Simulation summary

Within r²SCAN, an O atom (bonded to 2 In and 2 Zn; 3.17 Å from the defect) at an O vacancy holding one H (charge +1; as H on metal; the missing O was bonded to 1 In, 1 Ga and 1 Zn; nearest metals In at 2.0 Å, Zn at 2.0 Å, Ga at 3.4 Å, In at 3.6 Å and Zn at 4.1 Å) in reduced-density amorphous InGaZnO4 (ρ = 4.75 g cm⁻³) (remark: not checked against measurements; a learned potential made the glass; without the cell's charged background, about 0.2 eV higher per unit of positive charge; with the core hole its sign may differ) is found to have an initial-state ΔBE(O 1s) vs. the O mean in the defect-free film of 0.30 eV and an initial-state O 1s core-level binding energy shift relative to the same atom in the defect-free structure of 0.02 eV.